Task: estimate the r²SCAN result for K2BeSi4O10 [P21/c].
Answer: share of the strongest infrared line between 770 and 1250 cm⁻¹ in the strength of all 13 %, strength of the strongest infrared line between 770 and 1250 cm⁻¹ 1421 km/mol per formula unit and strength per volume of all the infrared lines between 770 and 1250 cm⁻¹ 32.54 km/mol per Å³

Task: estimate the GGA-PBE result for potassium lithium tin telluride (KLiSn4Te5) [I-4].
Answer: computed band gap 0.7 eV

Q: What does GGA-PBE give for lutetium iridium silicide (LuIrSi) [Pnma]?
A: The density is 12.67 g/cm³, the energy above competing phases is -78 meV/atom, the cohesive energy is 6.43 eV/atom and the states at Fermi level is 0.32 per eV per atom.

Task: estimate the HSE result for Cs2TlSb [Fm-3m].
Answer: net magnetic moment 0.0 μB/atom

Q: What does r2SCAN+rVV10 give for thallium strontium vanadium oxide (Tl4SrV2O8) [R-3m]?
A: The density is 7.20 g/cm³, the energy above competing phases is 6 meV/atom and the cohesive energy is 5.05 eV/atom.

Q: What does r²SCAN give for intermetallic Au2HgTl2Bi [R3m]?
A: The energy above competing phases is 38 meV/atom and the states at Fermi level is 0.33 per eV per atom.

Task: estimate the HSE result for NaSrP [P-62m].
Answer: net magnetic moment 0.0 μB/atom

Task: estimate the self-consistent phonons (a learned potential corrected by r2SCAN, on DFT's structure as the potential relaxed it when warm) result for Be4WO7 [F-43m] (temperature: 300).
Answer: lowest static frequency in the superlattice at 300 K by SCPH in a potential corrected to r2SCAN 102 cm⁻¹, static frequency of the softest mode that doubles the cell at 300 K by SCPH in a potential corrected to r2SCAN 102 cm⁻¹, static frequency of the lowest optical mode at Γ at 300 K by SCPH in a potential corrected to r2SCAN 199 cm⁻¹, anharmonicity σ at 300 K by SCPH in a potential corrected to r2SCAN 0.24, volume at 300 K by SCPH in a potential corrected to r2SCAN 9.20 Å³ per atom and vibrational free energy at 300 K by SCPH in a potential corrected to r2SCAN 88.5 meV per atom

Q: What does r2SCAN+rVV10 give for potassium magnesium chloride (KMgCl3) [P4/mbm]?
A: The density is 2.38 g/cm³, the energy above competing phases is 14 meV/atom and the cohesive energy is 3.61 eV/atom.
When KMgCl3 (phase not stated) is measured, the density is 2.2 g/cm³.

Q: What does GGA-PBEsol give for Nb2SeS3 [P-3m1] (wavelength: 633, thickness: 200)?
A: The yellowness b* is 9, the chroma C* is 12, the share of sunlight that a flat surface absorbs is 55 %, the transmittance of daylight through a film 200 nm thick is 0.0 %, the width of the hyperbolic range of photon energy is 0.00 eV and the contrast of the reflectance between polarisations at 633 nm is 24 points.

Task: estimate the r2SCAN, averaged at 300 K result for lithium manganese copper arsenide (Li4Mn2CuAs3) [P63/mmc].
Answer: mean hole mass 0.31 mₑ

Q: What does r²SCAN give for MgCdGeSe4 [I-4]?
A: The formation energy is -0.7 eV/atom.

Q: What does r²SCAN give for intermetallic ThAu3 [P63/mmc]?
A: The phonon-limited resistivity at 300 K is 44 μΩ cm.

Task: estimate the r2SCAN+D4 result for Mo2TeS3 [P3m1].
Answer: net magnetic moment 0.0 μB/atom

Q: What does an independent-particle absorption spectrum (r2SCAN+rVV10, shifted to HSE06's gap) give for rubidium selenide (Rb2Se3) [Cmc21]?
A: The electronic permittivity by independent particles is 5.18, the long-wave birefringence by independent particles is 0.644, the long-wave refractive index by independent particles is 2.28, the spread of the onset of absorption between polarisations is 0.37 eV and the computed height of the onset of absorption above the band gap is 0.13 eV.

Q: What does r²SCAN give for terbium nickel hydride (TbNi2H6) [P4/mmm]?
A: The formation energy is -0.3 eV/atom.